1. CH3CHC* → CH2CHC* + H* on the Mo/Si-terminated (110) surface of tetragonal MoSi2: rev-vdW-DF2 (remark: this method missed its lab check) activation barrier relative to the adsorbed reactant 0.71 eV
2. Mo(110), with half a layer of O in threefold hollows (2×1), one impact of a neutral 15 eV Ar atom, incident along the normal, aimed at a point 0.1 Å from the middle of the widest gap between the top atoms, on a line that passes 1.57 Å from Mo 0.1 Å below the top and 1.60 Å from Mo 0.1 Å below the top, slab at 0 K, at the moment of the greatest force on the projectile: r2SCAN molecular dynamics (remark: one trajectory, not a mean) force on the bombarding species 17.8 eV/Å, instantaneous distance of the projectile from the nearest molybdenum atom 1.92 angstrom, depth of the incident particle beneath the highest host atom (negative when above) -0.91 angstrom, projectile kinetic energy 3.26 eV
3. amorphous InGaZnO_x (In/Ga/Zn molar ratio 4/1/1), In atom (bonded to 5 O; 3.21 Å from the defect) at interstitial H (charge -1; as H on metal; nearest metals Zn at 1.6 Å, In at 2.4 Å, Ga at 2.9 Å, In at 3.0 Å and In at 3.0 Å): HSE06 on r2SCAN geometries (remark: such values missed their lab check, which had only other elements; a learned potential made the glass; usually not the lowest form at this charge) ¹¹⁵In quadrupolar coupling constant C_Q -232 MHz
4. interstitial Ti in amorphous Ni55W45, relaxed from the largest voids, site-averaged: PBEsol on r2SCAN geometries (remark: not checked against measurements; a learned potential made the glass) solution energy with bulk titanium as the reference state -0.60 eV, saddle-point energy of the lowest-barrier hop relative to bulk Ti 2.04 eV
5. amorphous InGaZnO_x (In/Ga/Zn molar ratio 2/1/3), O atom (bonded to 2 In and 2 Zn; 2.72 Å from the defect) at an O vacancy holding one H (charge -1; as H on metal; the missing O was bonded to 3 In and 1 Zn; nearest metals In at 2.0 Å, Zn at 2.4 Å, In at 2.4 Å, In at 2.5 Å and Zn at 2.9 Å): LAK on r2SCAN geometries (remark: such values missed their lab check; a learned potential made the glass; metals trap two of the electrons, and in HSE06 such forms are almost never as stable as charge +1; includes a lasting rearrangement of the glass) C_Q(¹⁷O) 2.60 MHz
6. amorphous In-Ga-Zn oxide (In:Ga:Zn = 5:1:6), Zn atom (bonded to 4 O at 1.91 to 2.12 Å), defect-free, quenched sample 7: r2SCAN with semicore states (remark: such values missed their lab check; a learned potential made the glass) C_Q(⁶⁷Zn) 44.6 MHz
7. α-Al2O3 [R-3c], C on O's site next to Ga on Al's site, charge +3, spin 1/2, about C1 symmetry, nucleus: O with 1 C at 1.40 Å and 3 Al at 1.90 to 2.21 Å, 1.4 Å from the atom with the most spin: r2SCAN on HSE06 geometries ¹⁷O quadrupolar coupling constant C_Q -7.96 MHz, N↑ − N↓ in the atom's Voronoi cell 0.080 electrons
8. monoclinic HfO2 [P2_1/c], complex formed by Sr incorporated on the Hf sublattice and an interstitial H atom, charge 0, spin 1/2, about C1 symmetry, nucleus: Hf with 7 O at 2.04 to 2.23 Å, 3.06 Å from the atom with the most spin: HSE06 (remark: this charge is never the stable one; the isotropic part lacks core polarization) hafnium-177 hyperfine interaction tensor eigenvalue closest to zero -6.56 MHz, intermediate-magnitude principal value of the ¹⁷⁷Hf hyperfine tensor -6.67 MHz, ¹⁷⁷Hf principal hyperfine coupling constant (largest in magnitude) -7.55 MHz
9. polar orthorhombic (Pca21) HfO2 with La on 6.25% of the cation sites and Nb on 6.25% of the cation sites, (001) film at -2% biaxial strain, one quasi-random Hf28La2Nb2O64 cell, uniform polarization reversal with oxygen crossing the cation planes, through Pbcm: r2SCAN+rVV10 mean displacement of the anion sublattice relative to the cation sublattice 0.700 angstrom, average effective charge carried by an anion during switching -1.97 e
10. O-vacancy defect in a-In-Ga-Zn-O of metal composition In:Ga:Zn = 3:1:1 (atomic): HSE06 (relaxed in HSE06) + transition-state theory with r2SCAN prefactors (remark: a learned potential made the glass; not checked against measurements) standard deviation over samples of E_a for defect diffusion, charge state +2, T from 100 to 400 °C 0.28 eV
11. β-Si3N4, complex formed by P incorporated on the Si sublattice and Ti incorporated on the Si sublattice, charge 0, spin 1/2, about C1 symmetry, nucleus: Si with 4 N at 1.67 to 1.74 Å, 2.98 Å from the atom with the most spin: PBEsol on HSE06 geometries N↑ − N↓ in the atom's Voronoi cell 0.007 electrons
12. non-crystalline Al2O3 layer over a non-crystalline In3GaZn2O8 underlayer, added N atom (bonded to 1 H at 1.03 Å and 3 O at 1.34 to 1.39 Å; 0.9 Å into the amorphous In3GaZn2O8 from the interface) at an O vacancy with added NH (charge +6; 0.6 Å into the amorphous In3GaZn2O8 from the interface) in a stack: HSE06 (remark: one small model of the interface; includes a wider rearrangement of the stack; an unsure alignment; atoms move off their sites; the passivant doesn't stay bonded at the defect) N IAO charge (ground state) 0.52 e
13. InGaZnO4 quenched into the amorphous state at 270 K ps⁻¹, Zn atom (neighbours O at 1.91, 1.99 and 2.03 Å; H at 1.70 Å; nearest metal Zn at 2.87 Å; 1.7 Å from the defect) at an O vacancy holding one H (charge -1; as H on metal; the missing O was bonded to 1 In, 1 Ga and 2 Zn; nearest metals Ga at 1.7 Å, Zn at 1.9 Å, In at 2.1 Å, Zn at 2.2 Å and Zn at 3.4 Å): r2SCAN ΔSCF (remark: not checked against measurements; a learned potential made the glass; metals trap two of the electrons, and in HSE06 such forms are almost never as stable as charge +1; without the cell's charged background, about 0.2 eV higher per unit of positive charge) E_B(Zn 2p) − ⟨E_B(Zn 2p, defect-free film)⟩ 0.24 eV
14. aluminum–oxygen bond rupture by H2O2 in water, with the oxygen–oxygen bond preserved, for the Al(OH)2(H2O)–OSi(OH)3 cluster representing aluminum silicate, 3 additional explicit waters, etchant concentration 1 mol/L, via initial coordination of the entering group to the metal: LC-ωPBE-D3(BJ)/SMD//B3LYP-D4 (remark: this method missed its lab check; includes the metal's uptake of water; the metal may hold too few waters; forms with a further bridge, which can be much lower, were left out) G_rel of intermediate 3 (bond intact, new non-H2O ligand on metal, zero at separated reactants, 25 °C) 30.3 kJ/mol, Gibbs free energy of the fourth transition state (Al-O bond cleavage) relative to the separated reactants at 25 °C 44.8 kJ/mol
15. Ta at the Σ13 (431)[-111] symmetric tilt grain boundary in fcc Cu, substituting for Cu, 3.07 solute atoms per nm²: r2SCAN + Landauer transport (remark: this method missed its lab check on pure metals' clean boundaries; may not be converged) segregation-induced change in GB specific resistance 0.508 fΩ m², resistance–area product (RA) 0.649 fΩ m², mean electron reflectance 42.9 %, Landauer conductance per unit area 0.6602 ×10¹⁵ S/m²
16. amorphous In2O3 (a-In2O3), In atom (with a share of the trapped electrons; neighbours O at 2.21, 2.22, 2.24, 2.29 and 2.49 Å; nearest metal In at 2.99 Å; 1.98 Å from the defect) at an O vacancy with one H 2.5 Å away (charge -1; as H on metal; the missing O was bonded to 3 In; the metals nearest to the vacant site are In at 1.7 Å, In at 2.0 Å, In at 2.5 Å, In at 3.3 Å and In at 4.0 Å): r2SCAN (remark: a learned potential made the glass; it may ionize in a larger cell; metals trap two of the electrons, and in HSE06 such forms are almost never as stable as charge +1) increase in s-electron count within the atomic sphere relative to the same atom without the defect 0.06
17. electrode reaction [PtCl(OH)4(H2O)]⁻ + 2 H⁺ + 2 e⁻ = [PtCl(OH)2(H2O)]⁻ + 2 H2O in water: ωB97M-V/C-PCM//B3LYP-D4 with no outer waters (remark: the same calculation in ωB97M-V/SMD missed its lab check) standard potential E° vs. SHE 1.08 V
18. wurtzite GaN co-doped with Sr (8.33% of cation sites) and Hf (8.33% of cation sites), unstressed single-domain crystal, disorder represented by a single Ga40Sr4Hf4N48 quasirandom cell: PBEsol (remark: the same calculation in r2SCAN+rVV10 missed its lab check) piezoelectric charge constant d33 4.9 pm/V, piezoelectric charge constant d31 -2.3 pm/V, piezoelectric charge constant d15 -4.4 pm/V, d33,f (clamped film, along c) 3.25 pm/V
19. ordered Hf0.5Zr0.5O2 [Pc], complex formed by Ga incorporated on the Hf sublattice and an O-site vacancy, polar orthorhombic phase, Hf and Zr in alternate (001) planes, charge -2, spin 1/2, on the O site with 2 Hf and 1 Zr at a mean 2.11 Å, about C1 symmetry, nucleus: Zr with 7 O at 2.04 to 2.25 Å, 3.52 Å from the atom with the most spin: r2SCAN on HSE06 geometries N↑ − N↓ in the atom's Voronoi cell 0.014 electrons
20. amorphous InGaZnO_x (In/Ga/Zn molar ratio 1/2/1), Ga atom (bonded to 5 O at 1.85 to 2.30 Å), no defects, quench #8: r2SCAN with semicore states (remark: such values missed their lab check; a learned potential made the glass) ⁷¹Ga quadrupole coupling C_Q (eQV_zz/h) 22.9 MHz
21. rutile SnO2, vanadium incorporated on the Sn sublattice, M_tot = 1 μ_B at q = +2, M_tot = 0 μ_B at q = +1: HSE06 + one-dimensional multiphonon theory (remark: the carrier changes its orbital on the way; from an extrapolated curve; such values missed their lab check badly, and real capture can be far faster) hole capture cross section by direct multiphonon emission at 300 K for the defect in charge state +1 2.4e-21 cm², hole capture cross section by direct multiphonon emission at 450 K for the defect in charge state +1 8.3e-20 cm², nonradiative hole capture coefficient at 300 K, direct multiphonon emission, for a centre initially in charge state +1 2.4e-14 cm³/s, apparent activation energy E_σ for hole capture at charge +1, from the cross-section near 300 K 0.26 eV
22. amorphous Ga-Zn oxide (Ga:Zn = 1:5), O atom (of a hydroxyl; neighbours Zn at 1.98 Å (which has 4 O), Zn at 2.07 Å (5 O), Zn at 2.40 Å (5 O); H at 0.977 Å; 0.98 Å from the defect) at interstitial H (charge +1; as a hydroxyl; nearest metals Zn at 2.4 Å, Zn at 2.5 Å, Zn at 2.6 Å, Zn at 2.8 Å and Zn at 2.8 Å), 1 eV broadening, energy scale calibrated to ZnO's measured peak: r2SCAN with a full core hole (remark: such values missed their lab check; a learned potential made the glass) rising-edge energy at 0.25 Mb in the O K-edge absorption spectrum 533.33 eV, centroid energy of the O K-edge absorption spectrum between 528 and 548 eV 539.50 eV, O K-edge NEXAFS peak position (1st of 3) 535.8 eV, hν at the 2nd of 3 O K-edge absorption maxima 542.9 eV, energy of the 3rd of 3 peaks in the O K-edge XAS spectrum 546.7 eV
23. a-In-Zn-O (cation ratio In:Zn = 1:3), O atom (bonded to 4 Zn at 1.96 to 2.05 Å), no defects, quench #5: r2SCAN with semicore states (remark: such values missed their lab check; a learned potential made the glass) C_Q(¹⁷O) -1.51 MHz
24. the aqueous equilibrium [Fe(C3H4N2)(H2O)5]²⁺ + C3H4N2 ⇌ [Fe(C3H4N2)2(H2O)4]²⁺ + H2O, ligand, in any protonation state: imidazole: PBE0-D3(BJ)/SMD//B3LYP-D4 with 12 explicit outer waters (remark: the same calculation in ωB97M-V/SMD missed its lab check; the method's mean absolute error on like measurements is 3.3 log units) decadic logarithm of the complexation constant at 25 °C 2.2